Computed values

PBEsol+D3 predicts that LiH2OCl in Cmcm (on the lattice of LiH2OBr) (remark: doubtful) has a hole eff. mass (directional harmonic avg.) of 1.849 m_e.
PBE gives ordered Cd<sub>0.75</sub>Zn<sub>0.25</sub>F<sub>2</sub> in Cmmm (remark: doubtful) a hole eff. mass (directional harmonic avg.) of 1.681 m_e.
mBJ predicts that TaSc<sub>3</sub>O<sub>7</sub> in C222<sub>1</sub> (+1.6% biaxial strain in (010), no Poisson relaxation) has a hole eff. mass (directional harmonic avg.) of 1.998 m_e.
PBE gives InGaAl2O6 in R3 a hole eff. mass (directional harmonic avg.) of 1.855 m_e.
PBE+D3 predicts that Al<sub>2</sub>B<sub>2</sub>N<sub>3</sub>As in Pmm2 (remark: doubtful) has a hole eff. mass (directional harmonic avg.) of 1.410 m_e.
LDA gives ScBi2GaO6 in R-3 (-1% biaxial strain in the (0001) plane) a hole eff. mass (directional harmonic avg.) of 1.565 m_e.
PBEsol predicts that InYO<sub>3</sub> in R32 (remark: doubtful) has a hole eff. mass (directional harmonic avg.) of 1.918 m_e.
PBE+D3(BJ) predicts that WSeS in P-6m2 has a hole eff. mass (directional harmonic avg.) of 0.800 m_e.
PBEsol predicts that Hf<sub>2</sub>ScKO<sub>6</sub> in P4/mmm has a hole eff. mass (directional harmonic avg.) of 1.187 m_e.
LDA predicts that ordered ZnS<sub>0.25</sub>Se<sub>0.5</sub>Te<sub>0.25</sub> in I-4 has a hole eff. mass (directional harmonic avg.) of 0.198 m_e.
LDA gives 2H-MoTe<sub>2</sub> (uniaxial [1-100] strain of +2.4%) a hole eff. mass (directional harmonic avg.) of 1.358 m_e, a strain energy of 5.172 meV atom⁻¹ and a longitudinal stress in uniaxial tension (+) or compression (−) of 2.882 GPa.
LDA gives MgZnO2 in P4/mmm a hole eff. mass (directional harmonic avg.) of 0.733 m_e.
PBEsol gives CdSn2O3 in C2/m (+2.4% uniaxial strain along [010], other dimensions held) a hole eff. mass (directional harmonic avg.) of 1.532 m_e.
PBE gives Ruddlesden-Popper ZrSr<sub>2</sub>O<sub>4</sub> a hole eff. mass (directional harmonic avg.) of 1.529 m_e.
PBEsol gives parascandolaite (MgKF<sub>3</sub>) (remark: doubtful) a hole eff. mass (directional harmonic avg.) of 2.455 m_e.
PBE gives ordered BeZnS<sub>1.5</sub>Se<sub>0.5</sub> in P3m1 a hole eff. mass (directional harmonic avg.) of 0.412 m_e, a Voigt–Reuss–Hill shear modulus of 38.80 GPa, a modulus of elasticity (Hill average) of 99.07 GPa, a stiffness matrix element C11 of 123.3 GPa and a stiffness matrix element C12 of 48.57 GPa.